{"formula": "baddeleyite (O₂Zr)", "case": "substitutional Co impurity at the Zr site (Co_Zr), charge +2, spin 5/2, about C1 symmetry, nucleus: Zr with 7 O at 2.02 to 2.28 Å, 3.93 Å from the atom with the most spin", "xc": "DD-PBE0 on HSE06 geometries", "remark": "hardly checked against measurements for such a metal; a lower, rearranged state exists; the ground state is unsure; the isotropic part lacks core polarization", "anisotropic component (A∥ − A_iso)/2 of the ⁹¹Zr hyperfine tensor [MHz]": -0.14}
{"formula": "Ca in place of Zn at the 180° domain wall on (21-30) in wurtzite ZnO", "case": "an IDB* with a kink every 2½ cells, whose step moves those kinks, charge 0, one defect per 89 Å² of wall", "xc": "HSE06 on r2SCAN+rVV10 geometries", "remark": "not checked against measurements", "barrier to the wall stepping through the defect in the more favorable direction [eV]": 0.377, "migration barrier for the domain-wall step through the defect, harder direction [eV]": 0.383, "overall barrier to wall passage through the defect, lower-barrier direction [eV]": 0.591, "overall energy barrier for the domain wall to pass the defect, harder direction [eV]": 0.622, "total barrier to moving the same area of domain wall with no defect present [eV]": 0.486}
{"formula": "hydrolysis of Si(GeH₃)₂(OH)–GeH₃ (a cluster mimicking SiGe) at the Si–Ge bond promoted by NH₃(aq)", "case": "3 further explicit waters, etchant at 1 mol/L, direct path with no adduct", "xc": "PBE0-D3(BJ)/SMD//B3LYP-D4", "remark": "this method missed its lab check", "Gibbs free energy of association of the separated reactants into the reactant complex at 25 °C [kJ/mol]": 7.6, "free energy of activation for the first step (Si–O bond formation with Si–Ge bond scission and H transfer) measured from the separated reactants at 25 °C [kJ/mol]": 53.3, "Gibbs free energy of the intermediate (bond cleaved, new group on the central atom) relative to the separated reactants at 25 °C [kJ/mol]": 19.6, "ΔG of TS2 vs. separated reactants (H transfer, 25 °C) [kJ/mol]": 28.4, "Gibbs free energy of the product complex relative to the separated reactants at 25 °C [kJ/mol]": -50.6}
{"formula": "gaseous InH(OiPr)", "case": "name: hydrido(isopropoxo)indium", "xc": "binary-encounter-Bethe (BEB) theory on G0W0 levels//ωB97X-D3(BJ)", "remark": "not checked against measurements", "electron collisional ionisation rate coefficient in a Maxwellian plasma with kT_e = 2 eV [m³/s]": 5.7e-16, "electron collisional ionisation rate coefficient in a Maxwellian plasma with kT_e = 3 eV [m³/s]": 3.8e-15, "electron collisional ionisation rate coefficient in a Maxwellian plasma with kT_e = 5 eV [m³/s]": 2.2e-14, "electron collisional ionisation rate coefficient in a Maxwellian plasma with kT_e = 10 eV [m³/s]": 1.1e-13}
{"formula": "unmodified tungsten (110)", "case": "ordered monolayer of the thiol C6HF5S (R-SH → RS* + ½ H2, R = pentafluorophenyl), 2.83 molecules per nm², 1 per cell", "xc": "optB88-vdW on rev-vdW-DF2 geometries", "remark": "not checked against measurements; a packing with broken molecules is lower, so the layer may not last", "monolayer formation energy per molecule from the uncoated substrate and the vapor (negative values favorable) [eV]": -2.73}
{"formula": "the gas-phase abstraction Ru(cymene)(chd) + CH3 → Ru(cyclo[C(CH(CH3)2)CHCHC(CH2)CHCH])(chd) + CH4", "case": "chd: 1,3-cyclohexadiene, cymene: p-cymene", "xc": "ωB97M-V//ωB97X-D3(BJ)", "Eckart tunneling coefficient of the highest-lying transition state at 100 °C": 11, "Eckart tunneling coefficient of the highest-lying transition state at 200 °C": 4.1, "Eckart tunneling coefficient of the highest-lying transition state at 300 °C": 2.5, "Eckart tunneling coefficient of the highest-lying transition state at 400 °C": 1.9}
{"formula": "wurtzite AlN(0001) film sandwiched between two Pt(111) electrodes under short-circuit boundary conditions", "case": "8 cation planes thick, fcc Pt strained to fit the film, abrupt single-domain model, with 1/3 H added for each outermost cation at its top interface, polarized toward the top interface", "xc": "PBEsol with a finer k-mesh on r2SCAN+rVV10 geometries", "remark": "the same calculation in HSE06 missed its lab check; an electrode reconstructed", "electron barrier height for polarization directed away from the interface [eV]": 2.99, "electron Schottky barrier height with polarization pointing toward the interface [eV]": 2.85, "p-type Schottky barrier with polarisation pointing away from the interface [eV]": 1.22, "p-type Schottky barrier with polarisation pointing towards the interface [eV]": 1.36}
{"formula": "clean rutile GeO₂(110) surface", "case": "reaction Ge(HCOO)3* + HCOOH(g) → Ge(HCOO)4* + H* (on O) at a top Ge atom (originally bonded to 5 O), 1.43 nm² cell", "xc": "RPBE//r2SCAN+rVV10", "remark": "not checked against measurements; a state may be metastable; sensitive to the slab's thickness", "reaction energy of ligand uptake [eV]": -0.01}
{"formula": "amorphous oxide of Ga and Zn in the atomic ratio 2:1", "case": "O vacancy holding one H (charge 0; as H on metal; the missing O was bonded to 2 Ga and 1 Zn; nearest metals Ga at 1.8 Å, Ga at 2.0 Å, Zn at 2.4 Å, Ga at 3.6 Å and Ga at 3.6 Å)", "xc": "HSE06", "remark": "not checked against measurements; a learned potential made the glass; it may ionize in a larger cell", "energy relative to the average of the states with one more and one fewer electron (positive means this form is never stable) [eV]": 0.75}
{"formula": "prereaction complex for gas-phase formation of SiF₃NHC(CH₃)₃ and HF from SiF₄ and (CH₃)₃CNH₂ by protonolysis", "case": "singlet", "xc": "ωB97M-V//ωB97X-D3(BJ)", "remark": "not checked against measurements", "H_rel (298 K, separated reactants as zero) [kJ/mol]": -42.7}
{"formula": "(101) face of α-cristobalite (SiO₂) bearing 4.9 single silanols (≡Si–OH) per square nanometre", "case": "reaction O-AlCl(OH)* + H2O → O-Al(OH)2* + HCl (co-reactant's ligand exchange; following O-H* + AlCl3 → O-AlCl2* + HCl and then O-AlCl2* + H2O → O-AlCl(OH)* + HCl; the grafted Al is bonded to one O and one OH of the surface), 1.63 nm² cell", "xc": "transition-state theory on RPBE//r2SCAN+rVV10", "remark": "r2SCAN+rVV10 missed its lab check on barriers; a higher saddle may lie on the way", "log10(r/s⁻¹) per free site from the gas at 1 Torr and 200 °C": -3.3, "log10(r/s⁻¹) per free site from the gas at 1 Torr and 300 °C": -2.5, "log10(r/s⁻¹) per free site from the gas at 1 Torr and 400 °C": -1.9, "log10 of the rate constant (s⁻¹) for reaction from the adsorbed state at 100 °C": 0.3, "log10 of the rate constant (s⁻¹) for reaction from the adsorbed state at 200 °C": 2.9, "log10 of the rate constant (s⁻¹) for reaction from the adsorbed state at 300 °C": 4.6}
{"formula": "α-AlF₃", "sg": "R-3c", "case": "Au interstitial (Auᵢ)", "xc": "G0W0 from r2SCAN + r2SCAN relaxation energies", "remark": "a lower state may be missing; spin-orbit coupling matters here, and is left out; less sure for a partly filled d or f shell; an unsure finite-size correction; the host's gap may be too narrow; not converged with the cell's size; not checked against measurements", "transition level ε(+2/+1) measured from the VBM [eV]": 3.84}
{"formula": "Mg substituting for Ga near the a-HfO₂/a-InGa₃Zn₂O₈ interface", "case": "0.5 Å into the amorphous InGa3Zn2O8 from interface 2, at a site bonded to 4 O", "xc": "HSE06", "remark": "one site in one model", "net spin magnetic moment in charge state +1 [μB]": 0.00, "shortest interatomic distance from the Mg atom to a bonded neighbour, O, charge state +1 [Å]": 2.019, "partial charge of the magnesium atom from intrinsic atomic orbitals, charge state +1 [e]": 1.66}
{"formula": "β-Si3N4", "sg": "P63/m", "case": "Ge on Si's site next to Mg on Si's site, charge -1, spin 1/2, about Cs symmetry, nucleus: Si with 4 N at 1.65 to 1.77 Å, 3.48 Å from the atom with the most spin, mean of 2 alike", "xc": "r2SCAN on HSE06 geometries", "remark": "the isotropic part lacks core polarization", "²⁹Si Fermi contact term [MHz]": 3.99, "²⁹Si dipolar hyperfine coupling T (A∥ = a_iso + 2T) [MHz]": -0.44}
{"formula": "dissociation of adsorbed SiH₃N(CH₃)₂ into adsorbed SiH₂N(CH₃)₂ and H on the Co/Si-terminated CoSi₂(110) surface", "xc": "r2SCAN+rVV10//rev-vdW-DF2", "remark": "the same calculation in rev-vdW-DF2 missed its lab check; an adsorbed state has a lower form, perhaps behind a barrier; it probably has a faster way to split; DFT didn't follow the whole path", "activation energy from the adsorbed reactant [eV]": 0.19}
{"formula": "a-InGaZnO₄ cooled at a rate of 3 × 10¹² K/s", "case": "Ga atom (neighbours O at 1.87, 1.91, 1.92 and 1.99 Å; H at 1.80 Å; nearest metal Zn at 2.84 Å; 1.8 Å from the defect) at interstitial H (charge -1; as H on metal; nearest metals Ga at 1.8 Å, In at 1.9 Å, Ga at 2.6 Å, In at 2.8 Å and Zn at 3.5 Å)", "xc": "r2SCAN ΔSCF", "remark": "not checked against measurements; a learned potential made the glass; usually not the lowest form at this charge; includes a lasting rearrangement of the glass; without the cell's charged background, about 0.2 eV higher per unit of positive charge", "EB(Ga 2p) − ⟨EB(Ga 2p, defect-free film)⟩ [eV]": -0.16}
{"formula": "HCOOH* → HCO* + OH* over Ru(0001) precovered with acetylacetonate at 2.5 nm⁻²", "case": "1.59 nm² cell, acac: acetylacetonate", "xc": "harmonic transition-state theory on RPBE//rev-vdW-DF2", "remark": "any barrier to entering the layer is left out", "log10 of the probability of reaction per impinging gas molecule at 300 °C, provided the layer does not block it": -9.6}
{"formula": "amorphous In-Ga-Zn-O (In:Ga:Zn = 2:1:3)", "case": "O atom (bonded to 1 In and 3 Zn at 1.93 to 2.11 Å), defect-free, quenched sample 3", "xc": "r2SCAN", "remark": "such values missed their lab check; a learned potential made the glass", "¹⁷O NMR quadrupolar coupling parameter C_Q [MHz]": 2.23, "quadrupolar asymmetry": 0.64}
{"formula": "amorphous In-Ga-Zn-O (In:Ga:Zn = 3:2:1)", "case": "Zn atom (bonded to 5 O; 2.85 Å from the defect) at interstitial H (charge +1; as a hydroxyl; nearest metals In at 2.3 Å, In at 2.5 Å, In at 2.6 Å, Zn at 2.7 Å and In at 2.8 Å)", "xc": "HSE06 on r2SCAN geometries", "remark": "such values missed their lab check; a learned potential made the glass", "electric quadrupole interaction constant C_Q(⁶⁷Zn) [MHz]": -27.6}
{"formula": "2H-AlN", "case": "substitutional Zn impurity at the Al site (Zn_Al), charge 0, spin 1/2, about C3v symmetry, nucleus: Zn with 4 N at 1.97 to 2.23 Å, part of the defect, 2.23 Å from the atom with the most spin", "xc": "PBEsol on HSE06 geometries", "CQ(⁶⁷Zn) [MHz]": 48.8, "net unpaired spin inside the atomic Voronoi polyhedron [electrons]": 0.059}
{"formula": "amorphous Si₄₀O₇₀ (SiOₓ, x = 1.75)", "case": "one NH3 molecule", "xc": "PBE0-D3(BJ) on r2SCAN+rVV10 geometries", "remark": "not checked against measurements; the glass is a bond-switching model", "solution energy at the most stable site (relative to the free gas, negative if bound, median of 5 cells) [eV]": -0.68}
{"formula": "amorphous oxide of In and Ga in the atomic ratio 2:1", "case": "defect-free, quenched sample 6", "xc": "HSE06 ΔSCF on r2SCAN geometries", "remark": "such values missed their lab check; a learned potential made the glass", "change in the average core-level separation Eb(O 1s) − Eb(In 3d) compared with the In₂O₃ crystal [eV]": -0.06, "change in the site-averaged binding-energy spacing ΔEB(O 1s − Ga 2p) on going from crystalline β-Ga₂O₃ to the sample [eV]": -0.43}
{"formula": "otherwise clean AlAs(110)", "case": "reaction In(CH3)2* → InCH3* + CH3* (decomposition of an adsorbed fragment; the group's CH3 moves to a surface Al atom that is three or more bonds from its site, and its In atom bonds to a surface As atom that is two bonds from its site) at two bonded surface atoms (Al-CH3 and As-In(CH3)2), 1.36 nm² cell", "xc": "RPBE//r2SCAN+rVV10", "remark": "not checked against measurements", "reaction energy, E(products) − E(reactants) [eV]": 0.08, "reaction energy for forming the product at the most favourable site found [eV]": -0.37}
{"formula": "fluorinated monoclinic ZrO2(-111), with 18.0 F per nm²", "case": "reaction Zr* + 4 F* + 4 Si(CH3)3(OCH3)(g) → Zr vacancy + Zr(OCH3)4(g) + 4 SiF(CH3)3(g) at a top Zr atom (originally bonded to 6 F; already out on the surface, 6.4 Å from its lattice site), in a rebuilt form of the surface, 1.33 nm² cell", "xc": "r2SCAN+rVV10", "remark": "this method missed its lab check on which materials etch; the surface has many rebuilt forms, and lower ones may exist; the surface is metastable, as it has a lower form", "overall reaction energy per removed atom [eV]": 2.28}
{"formula": "NTi₂", "sg": "P4₂/mnm", "case": "I interstitial (Iᵢ), under 1 bar each of HI and H2, if no compound forms", "xc": "r2SCAN+rVV10 on rescaled r2SCAN geometries", "remark": "not checked against measurements; the lowest interstitial has a host atom off its site, which may take a high barrier to reach; in the undisturbed crystal it would dissolve less, bind to vacancies more strongly and perhaps move faster; the small cell strains the interstitial, raising its energy", "log10 of the equilibrium concentration of dissolved I in atoms per host atom at 100 °C": -95.7, "log10 of the equilibrium concentration of dissolved I in atoms per host atom at 400 °C": -55.4, "log10 of the equilibrium concentration of dissolved I in atoms per host atom at 800 °C": -36.6}
{"formula": "zircon (O₄SiZr)", "case": "complex formed by a substitutional F impurity at the O site and a substitutional P impurity at the Si site (F_O–P_Si), charge -1, spin 1/2, about C1 symmetry, nucleus: Zr with 7 O at 2.14 to 2.33 Å and 1 F at 2.18 Å, with the most spin", "xc": "r2SCAN on HSE06 geometries", "remark": "hardly checked against measurements for such a metal; this charge is never the stable one; the orbital term is left out, and may be large; the isotropic part lacks core polarization; in a test radical the isotropic part was over 25% off the all-electron value", "anisotropic component (A∥ − A_iso)/2 of the ⁹¹Zr hyperfine tensor [MHz]": 9.75}
{"formula": "amorphous In-Ga oxide (In:Ga = 3:1)", "case": "nearest metal to an H on metal at an O vacancy holding two H (charge 0)", "xc": "LAK ΔSCF on r2SCAN geometries", "remark": "not checked against measurements; a learned potential made the glass", "mean shift in Ga 2p core-electron binding energy (ΔCEBE) across 9 sites where the atom is gallium, measured from that element's average in the defect-free film [eV]": -0.15, "lowest Ga 2p chemical shift from the mean gallium binding energy in the defect-free film (9 sites where the atom is gallium) [eV]": -0.73, "highest Ga 2p core-level shift among 9 Ga sites, relative to the mean Ga 2p binding energy of the defect-free film [eV]": 0.15, "site-to-site variation (1σ) in the Ga 2p core-level shift across the 9 sites where the atom in question is Ga [eV]": 0.28, "mean Ga 2p binding-energy shift of the 6 sites coordinated by 3 O and 1 H, referenced to the mean for Ga in the defect-free film [eV]": -0.22, "mean Ga 2p binding-energy shift of the 3 sites coordinated by 4 O and 1 H, referenced to the mean for Ga in the defect-free film [eV]": -0.02}
{"formula": "decomposition of surface-bound MoF₅ to surface-bound MoF₄ and F on Mo(110) already carrying 10.7 F adatoms per nm²", "case": "1.12 nm² cell", "xc": "r2SCAN+rVV10//rev-vdW-DF2", "remark": "the same calculation in rev-vdW-DF2 missed its lab check on clean surfaces' barriers; the layer has a lower arrangement that the search missed; the layer rearranges into a higher form than its reference, and a lower one may exist", "transition-state energy referenced to the vapor-phase reactant [eV]": -2.88, "transition-state energy relative to that on the clean surface, both referenced to the gas phase [eV]": 1.56}
{"formula": "amorphous In-Ga-Zn-O (In:Ga:Zn = 2:1:1)", "case": "Zn atom (bonded to 4 O; 3.47 Å from the defect) at an O vacancy holding one H (charge -1; as H on metal; the missing O was bonded to 1 In, 1 Ga and 1 Zn; nearest metals Ga at 1.5 Å, In at 1.9 Å, Zn at 2.4 Å, Ga at 3.4 Å and Ga at 3.6 Å)", "xc": "LAK on r2SCAN geometries", "remark": "such values missed their lab check; a learned potential made the glass; it may ionize in a larger cell; metals trap two of the electrons, and in HSE06 such forms are almost never as stable as charge +1", "electric quadrupole interaction constant C_Q(⁶⁷Zn) [MHz]": -30.7}
{"formula": "monoclinic HfO₂", "case": "complex formed by a substitutional Lu impurity at the Hf site and a substitutional Nb impurity at the Hf site (Lu_Hf–Nb_Hf), charge -1, spin 1/2, about C1 symmetry, nucleus: O with 3 Hf at 2.11 to 2.27 Å and 1 Nb at 2.21 Å, 2.21 Å from the atom with the most spin", "xc": "HSE06", "smallest-magnitude principal value of the ¹⁷O hyperfine tensor [MHz]": 3.07, "principal component of A(¹⁷O) with the second-largest magnitude [MHz]": 4.67, "principal component of A(¹⁷O) with the largest absolute value [MHz]": -5.95, "core contribution to the ¹⁷O Fermi contact term [MHz]": 1.21}
{"formula": "GeSe in the amorphous state", "case": "one N2 molecule", "xc": "PBE0-D3(BJ) on r2SCAN+rVV10 geometries", "remark": "not checked against measurements; a learned potential made the glass", "solution energy at the most stable site (relative to the free gas, negative if bound, median of 5 cells) [eV]": 0.18}
{"formula": "elementary step *SiBrI₃ → *SiI₃ + *Br on tetragonal-phase MoSi₂(110) with mixed Mo/Si termination", "xc": "rev-vdW-DF2", "remark": "this method missed its lab check; the barrier may be too low, as DFT didn't follow the whole path", "activation energy from the adsorbed reactant [eV]": 0.37, "transition-state energy referenced to the vapor-phase reactant [eV]": -2.81}